DFT results

## PbSb2O6-type strontium metaantimonate
PBEsol results
mean clamped-ion dielectric constant: 3.560
zero-frequency electronic refractive index (directional average): 1.887
birefringence n∥ − n⊥ relative to the optic axis: -0.209

## HfRu₂NbO₈ (space group P2/m, monoclinic)
SevenNet-l3i5 (machine-learned potential) results
Hill-averaged shear modulus GH: 75.30 GPa
E_VRH: 204.0 GPa

## MnFe2Pd3 (space group Pmmm)
PBEsol results
net spin moment: 1.8 μB per atom

## CuMnSb (space group I4̄m2, tetragonal)
PBEsol results
average volume per atom: 18 Å3/atom

## Na3CrCo2O6 (space group C2/m)
PBE+U results
net spin moment: 0.2 μB per atom

## TaGeC₂ (space group P6₃mc, hexagonal)
r2SCAN results
formation energy from the elements: 0.3 eV per atom

## InGa₃Al₂As₆ (space group P3m1, trigonal)
r2SCAN results
formation energy from the elements: -0.5 eV per atom

## Zr₂Ga₃Al₃ (space group P4̄m2, tetragonal)
r2SCAN results
electronic density of states near the Fermi level (within about 0.2 eV): 0.443 states/eV per atom

## LiIn₃ (space group Pm3̄m, cubic)
PBEsol results
formation energy from the elements: -0.2 eV per atom

## hexagonal close-packed titanium, (0001) biaxial strain, ε = -0.5%
PBE results
lowest q = 0 optical phonon frequency ν_opt (minus sign if imaginary): 130.3 cm⁻¹

## KNbO₃ (potassium niobate) (space group Pm3̄m, cubic), (001) biaxial strain, ε = +2%
PET-MAD-S 1.6+D3(BJ) (machine-learned potential) results
remark: without LO-TO splitting
highest Γ-point phonon frequency: 458 cm⁻¹
expt.: unstrained KNbO3 (cubic, Pm-3m): highest zone-centre phonon 815 cm⁻¹ (1180 K, LO3 mode, IR reflectance)

## ReFePt2 (space group Pmmm), on the lattice of MnFePt2
r2SCAN results
calculated Eg: 0.0 eV